DFT results

r²SCAN run on H2O2SSeY2 (Pm) finished: formation energy from the elements = -2.18 eV atom⁻¹